Calculated properties

MgCdSn$_{2}$O$_{6}$ [R3, rhombohedral], neutral Cd-on-Sn antisite (Cd$_\text{Sn}$) (site 2 of 2), 40-atom cell / PBE+D3 / net spin moment of the cell: 2 μB / largest spin moment on one atom: 0.289 μB
rock-salt vanadium carbide(001) surface [Fm$\bar{3}$m, cubic], 14.4 Å film / r2SCAN (remark: doubtful: it includes the strain energy of another functional's geometry) / surface energy: 1.27 J/m2; vs measured: VC (Fm-3m): mean surface energy 1.35 J/m²
Ge$_{3}$Si$_{3}$N$_{8}$ [P$\bar{6}$, hexagonal], neutral missing Ge atom (V$_\text{Ge}$), 28-atom cell / PBEsol / mean outward shift of the defect site's first shell of neighbours: 0.025 Å / largest shift of a host atom: 0.185 Å
Hf$_{2}$Sn$_{2}$TeS$_{3}$Se$_{4}$, 2D form / PBE / energy of mixing from HfSnS2Se2 and HfSnTe2Se2 as such sheets: -3.341 meV/atom
TaW(010) surface [Cmm2, orthorhombic], 9.2 Å film / PBEsol (remark: doubtful) / density of states within about 0.2 eV of the Fermi level: 0.751 states/eV per atom
Fe3Ni2 [C2/m], (100) surface, 11.3 Å film / EAM (force field) / surface energy: 1.94 J/m2
Sn$_{2}$SiGeSe$_{8}$ [P$\bar{1}$, triclinic] / r2SCAN / density of states within about 0.4 eV of the Fermi level: 0.208 states/eV per atom
Al$_{4}$C$_{2}$Si(11$\bar{2}$0) surface [R$\bar{3}$m, rhombohedral], 5.3 Å film / PBE / mean distance to the nearest neighbour: 2.036 Å / distance between the film's outermost nuclei: 4.207 Å / shortest distance between two atoms: 1.928 Å
tantalum arsenide(100) surface [I4$_{1}$md, tetragonal], 3.5 Å film / PBEsol / electron affinity: 4.88 eV
WPSb(010) surface [Cmc2$_{1}$, orthorhombic], 12.1 Å film / PBEsol / mean distance to the nearest neighbour: 2.468 Å / distance between the film's outermost nuclei: 11.44 Å / shortest distance between two atoms: 2.355 Å
CaPd2Si2 [I4/mmm] / MACE-MPA-0 (machine-learned potential) / volume: 17.7 Å³/atom
SrAg$_{4}$Sb$_{2}$ [R$\bar{3}$m, rhombohedral], Cd substitutional on Ag (Cd$_\text{Ag}$) (14-fold site), 6.25% Cd / r²SCAN+D3(BJ) / density of states within about 0.4 eV of the Fermi level: 0.158 states/eV per atom